Calculations on a Sc3HfC2S2(11-20) slab (space group P3m1) (6.8 Å thick) with PET-OMat-S (machine-learned potential) yield a specific surface energy of 1.73 J/m^2.

With DFT-PBEsol, we obtain for the (100) surface of LaCuZnGa2 (space group I-4m2) (8.5 Å film) a specific surface energy of 1.39 J/m^2.

With DFT-r2SCAN, we obtain for a copper indium disulfide(100) slab (space group Pnma) (12.8 Å thick) a specific surface energy of 0.38 J/m^2.

Experimentally, Cu0.6Au0.4 (alloy) has a mean surface energy of 0.93 J/m² (1123 K). With DFT-HSE06, we obtain for an Au2Cu3(110) slab (space group Immm) (8.6 Å thick) (remark: doubtful: it includes the strain energy of another functional's geometry) a specific surface energy of 1.08 J/m^2.

With DFT-HSE06, we obtain for the (010) surface of In4GaTe3Se2 (space group R3m) (6.3 Å film) (remark: doubtful: it includes the strain energy of another functional's geometry) a specific surface energy of 0.18 J/m^2.

With DFT-PBEsol, we obtain for the (010) surface of La6GeTe5 (space group C2/m) (6.7 Å film) a specific surface energy of 0.74 J/m^2.

Calculations on a MgSi2O5(001) slab (space group Cmcm) (19.2 Å thick) with HSE12s (remark: doubtful: it includes the strain energy of another functional's geometry) yield a specific surface energy of 0.93 J/m^2.

With HISS, we obtain for a Bi2Sb2Te3(11-20) slab (space group R-3m) (10.9 Å thick) (remark: doubtful: it includes the strain energy of another functional's geometry) a specific surface energy of 0.40 J/m^2.

Calculations on the (11-20) surface of SrTiO3 (space group R-3) (5.4 Å film) with DFT-HSE06 yield a specific surface energy of 0.58 J/m^2.

With DFT-PBEsol, we obtain for a Mg2PtSn(110) slab (space group P4/mmm) (8.9 Å thick) a specific surface energy of 0.93 J/m^2.

Calculations on a Ba3Mg2As4(010) slab (space group C2/m) (6.8 Å thick) with DFT-r2SCAN yield a specific surface energy of 0.81 J/m^2.

With DFT-r2SCAN, we obtain for a ZrAgAl(11-20) slab (space group P-6m2) (4.5 Å thick) a specific surface energy of 1.60 J/m^2.

Calculations on a SrAgVTe3(100) slab (space group P21/m) (7.6 Å thick) with HISS (remark: doubtful: it includes the strain energy of another functional's geometry) yield a specific surface energy of 0.35 J/m^2.

With DFT-PBEsol, we obtain for a CdHgZn2Te4(010) slab (space group Cm) (8.8 Å thick) a specific surface energy of 0.22 J/m^2.

With mBEEF, we obtain for the (010) surface of Cu2GeS3 (space group Fdd2) (16.7 Å film) (remark: doubtful: it includes the strain energy of another functional's geometry) a specific surface energy of 0.35 J/m^2.

Calculations on an InCu3Au4Sn4(100) slab (space group C2/m) (13.2 Å thick) with rev-vdW-DF2 (remark: doubtful: it includes the strain energy of another functional's geometry) yield a specific surface energy of 0.60 J/m^2.

Calculations on an Au2GaSb(110) slab (space group I-42d) (9.6 Å thick) with HISS (remark: doubtful: it includes the strain energy of another functional's geometry) yield a specific surface energy of 0.46 J/m^2.

With DFT-PBEsol, we obtain for the (110) surface of Hf4MoPd (space group P4/mmm) (9.4 Å film) a specific surface energy of 1.95 J/m^2.

With PET-MAD-S 1.6 (machine-learned potential), we obtain for the (100) surface of Ca3Ag2F8 (space group P2/m) (13.3 Å film) a specific surface energy of 0.40 J/m^2.

Calculations on the (11-20) surface of TiCuAl2 (space group R-3m) (5.6 Å film) with r2SCAN+D3(BJ) (remark: doubtful: it includes the strain energy of another functional's geometry) yield a specific surface energy of 1.61 J/m^2.

With vdW-DF-cx, we obtain for a HfVO4(100) slab (space group C2/m) (6.0 Å thick) (remark: doubtful: it includes the strain energy of another functional's geometry) a specific surface energy of 0.76 J/m^2.

Calculations on a Pd5Zn4Al(110) slab (space group P4/mmm) (4.4 Å thick) with optB88-vdW (remark: doubtful: it includes the strain energy of another functional's geometry) yield a specific surface energy of 1.46 J/m^2.

With DFT-HSE06, we obtain for the (11-20) surface of Ni2CuAl2 (space group P3m1) (4.0 Å film) (remark: doubtful: it includes the strain energy of another functional's geometry) a specific surface energy of 1.58 J/m^2.

Calculations on a Ga3AlP2Sb2(11-20) slab (space group P3m1) (10.2 Å thick) with DFT-HSE06 (remark: doubtful: it includes the strain energy of another functional's geometry) yield a specific surface energy of 0.42 J/m^2.